Simulation summary

added Ag atom in a-W36Si14N50, relaxed from the largest voids, mean over sites
functional: PBEsol on r²SCAN geometries
remark: the same calculation in r2SCAN missed its lab check; a learned potential made the glass; single hops understate the barrier to diffusion
lowest barrier for a single hop: 1.08 eV
E_sol at the saddle point of the easiest hop, referenced to bulk Ag: 2.07 eV

an extra Na atom in amorphous Ta50N32O18, relaxed from the largest voids, mean over sites
functional: PBEsol on r²SCAN geometries
remark: the same calculation in r2SCAN missed its lab check; a learned potential made the glass; the glass settled further at some sites; a lower path may be missing; single hops understate the barrier to diffusion
lowest barrier for a single hop: 2.94 eV
E_sol at the saddle point of the easiest hop, referenced to bulk Na: 2.09 eV

added Si atom in a-Ru37Ta37N26, relaxed from the largest voids, mean over sites
functional: PBEsol on r²SCAN geometries
remark: the same calculation in r2SCAN missed its lab check; a learned potential made the glass; other atoms move most in some hops; single hops understate the barrier to diffusion
lowest barrier for a single hop: 1.06 eV
E_sol at the saddle point of the easiest hop, referenced to bulk Si: 1.36 eV

added Ti atom in a-TaN, relaxed from the largest voids, mean over sites
functional: RPBE on r²SCAN geometries
remark: the same calculation in r2SCAN missed its lab check; a learned potential made the glass; single hops understate the barrier to diffusion
lowest barrier for a single hop: 1.50 eV
E_sol at the saddle point of the easiest hop, referenced to bulk Ti: 0.74 eV

added Mo atom in a-Ru70Ta30, relaxed from the largest voids, mean over sites
functional: PBEsol on r²SCAN geometries
remark: the same calculation in r2SCAN missed its lab check; a learned potential made the glass; a lower path may be missing; single hops understate the barrier to diffusion
lowest barrier for a single hop: 2.03 eV

added W atom in a-Ta50C25N25, relaxed from the largest voids, mean over sites
functional: r²SCAN
remark: this method missed its lab check; a learned potential made the glass; the glass settled further at some sites; single hops understate the barrier to diffusion
lowest barrier for a single hop: 2.39 eV
E_sol at the saddle point of the easiest hop, referenced to bulk W: 3.24 eV

added Mg atom in a-Ta4N5, relaxed from the largest voids, mean over sites
functional: RPBE on r²SCAN geometries
remark: the same calculation in r2SCAN missed its lab check; a learned potential made the glass; the glass settled further at some sites; other atoms move most in some hops; single hops understate the barrier to diffusion
lowest barrier for a single hop: 1.09 eV
E_sol at the saddle point of the easiest hop, referenced to bulk Mg: 1.10 eV

added Al atom in a-Ru50Ti50, relaxed from the largest voids, mean over sites
functional: RPBE on r²SCAN geometries
remark: the same calculation in r2SCAN missed its lab check; a learned potential made the glass; other atoms move most in some hops; some hops don't start from their lowest state; the glass settled further at some sites; single hops understate the barrier to diffusion
lowest barrier for a single hop: 1.32 eV